* the gas-phase dissociative ionization e⁻ + AlH2(NEt2) → AlH2 + NEt2⁺ (rearranged) + 2 e⁻: PBE0-D3(BJ)//ωB97X-D3(BJ) (remark: not checked against measurements) thermodynamic energy threshold E_thr at 0 K 8.95 eV
* Si(111), with one OH on each top Si atom, reaction O-H* + HfCl4 → O-HfCl3* + HCl (first ligand exchange), 1.15 nm² cell: rev-vdW-DF2//r2SCAN+rVV10 (remark: not checked against measurements) adsorption energy prior to reaction, negative for binding -0.97 eV, reaction energy ΔE, separated reactants → separated products -0.92 eV, reaction energy excluding product desorption (separated reactants to adsorbed products) -1.01 eV, desorption energy E_des (gaseous product) 0.10 eV
* Ga- and F-doped o-Hf0.5Zr0.5O2 (Pca2₁), Ga on 3.12% of cation sites and F on 1.56% of anion sites, stress-free, one quasi-random Zr16Hf15GaO63F cell, uniform polarization reversal with the polar and spacer layers swapping roles: HSE06 on r2SCAN+rVV10 geometries (remark: not checked against measurements; may be too low, as this method's own top may lie elsewhere; another path to the same state is lower) activation barrier for ferroelectric switching 47.9 meV per formula unit
* amorphous TiO2 with 4.1 OH per nm², reaction O-H* + Hf(OtBu)4 → O-Hf(OtBu)3* + tBuOH (Hf(OtBu)4 = tetrakis(tert-butoxo)hafnium), 1.46 nm² cell, gas at 10 Pa: transition-state theory on HSE06-D3(BJ)//r2SCAN+rVV10 (remark: r2SCAN+rVV10 missed its lab check on sticking probabilities; an upper limit; no saddle was found; one patch of a glass that a learned potential made; the path is probably at a poor site) log10 of the fraction of impinging molecules that react at 250 °C 0.0
* ruthenium monoaluminide in Pm-3m, unsupported 1.12-nm-thick nanosheet with (111) faces, made, 13 atomic layers, both faces Al-terminated, with 6.5 H atoms/nm² adsorbed in an ordered layer on the top face, 300 K, current along [10-1]: PBEsol on rescaled r2SCAN geometries (remark: not checked against measurements) ballistic conductance per unit width for a Fermi level shift of -0.2 eV 12.7 G₀/nm, ballistic conductance per unit width for a Fermi level shift of -0.1 eV 12.3 G₀/nm, ballistic conductance per unit width for a Fermi level shift of +0.1 eV 10.3 G₀/nm, ballistic conductance per unit width for a Fermi level shift of +0.2 eV 9.37 G₀/nm
* bare a-InGaZnO4, surface Ga atom (bonded to 3 O, and to C of the adsorbate; 1.0 Å below the adsorbate-free surface's top heavy atom) beside reacted AlEt3 (split into C4H10Al (on O) and C2H5 (on Ga)), coverage 0.86 per nm²: r2SCAN ΔSCF on r2SCAN+rVV10 geometries (remark: its lab check passed, but had no case like this; one small patch, and a learned potential made the glass; other products may be lower) ΔBE(Ga 2p3/2) vs. the substrate peak 0.08 eV, initial-state contribution to the Ga 2p3/2 core-level shift relative to the substrate peak -0.05 eV, Ga 2p3/2 XPS shift due to final-state effects, measured from the substrate's own peak 0.13 eV
* m-hafnium(IV) oxide, strontium substitutional on hafnium, net spin 0 μB at charge 0 and 1 μB at charge -1, in a metastable form at charge -1: r2SCAN meta-GGA (remark: one charge is never the lowest (negative U); the carrier changes its orbital on the way; one vibration describes it poorly; the host also self-traps holes; such barriers missed their lab check, and real ones can be far lower) classical hole capture barrier at charge -1 from the configuration coordinate diagram 1.18 eV
* one nickel atom on free-standing monolayer 1H-WS2 with oxygen in place of one sulfur of the upper face, where it lands from above, in a periodic sheet of 81 atoms: r2SCAN+rVV10 HOMO level, with the atom-side vacuum level as zero -5.26 eV, LUMO energy relative to the vacuum level on the atom's side -3.87 eV